| Formula | Functional | Remark | Result |
|---|---|---|---|
| SiCl(CH₃)₃* → SiCl(CH₃)₂* + CH₃* on Ru(0001) | RPBE//rev-vdW-DF2 | only an estimate, as no saddle converged; further bonds break past the saddle; the reactant is unbound in this method, so this means little | activation barrier from the adsorbed reactant 1.48 eV |
| loss of one H atom from adsorbed CH₃N(CH)CH₂ to the Mo(110) surface, leaving CH₃N(CH)CH* and H* | r2SCAN+rVV10//rev-vdW-DF2 | the same calculation in rev-vdW-DF2 missed its lab check | activation barrier from the adsorbed reactant 0.50 eV |
| dissociation of adsorbed SiCl₂F₂ into SiClF₂* and Cl* on Si-terminated CoSi₂(111) | rev-vdW-DF2 | this method missed its lab check | activation barrier from the adsorbed reactant 1.05 eV; energy of the transition state relative to the gas-phase reactant 0.73 eV |
| scission of SiClCH₃* into SiCH₃* and Cl* on Si-terminated MnP-type RhSi(011) (cell axes ordered b < a < c) | rev-vdW-DF2 | this method missed its lab check | activation barrier from the adsorbed reactant 0.24 eV |
| CCCCC* → CCC* + C2* over Ni-terminated δ-Ni₂Si (100) (b < a < c) | r2SCAN+rVV10//rev-vdW-DF2 | the same calculation in rev-vdW-DF2 missed its lab check; the surface itself rearranges | activation barrier from the adsorbed reactant 1.52 eV |
| reaction Cu(P(CH3)3)(Cp)* → Cu(cyclo[CCHCHCHCH])(P(CH3)3)* + H* on Al-terminated θ-CuAl2(001) | r2SCAN+rVV10//rev-vdW-DF2 | the same calculation in rev-vdW-DF2 missed its lab check | activation barrier from the adsorbed reactant 0.99 eV; energy of the transition state relative to the gas-phase reactant -0.79 eV |
| Ti(NH₂)Cl₂* → Ti(HCl)(NH)Cl* on N/Ti-terminated TiN(100) | RPBE//rev-vdW-DF2 | - | activation barrier from the adsorbed reactant 2.35 eV |
| loss of one H atom from adsorbed CH₃CHCHC to the Rh(211) surface, leaving CH₂CHCHC* and H* | RPBE//rev-vdW-DF2 | - | activation barrier from the adsorbed reactant 0.51 eV |